- clean Pt(111), surface Pt atom (bonded to 9 Pt, and to C of the adsorbate; 0.1 Å above the adsorbate-free surface's top heavy atom) beside the adsorbed product of the step RuCp2 → C10H9Ru* + H* (RuCp2 dissociates at a C-H bond of a ring), surface coverage 0.94 nm⁻²: PBEsol ΔSCF on r2SCAN+rVV10 geometries (remark: its lab check passed, but had no case like this; the program warned about the relaxation's electronic state; the product may have lower forms) Pt 4f7/2 core-electron binding energy (CEBE) from EF on a scale anchored to one measured line 71.73 eV, binding energy offset of the platinum 4f7/2 photoemission peak from the substrate's own peak 0.67 eV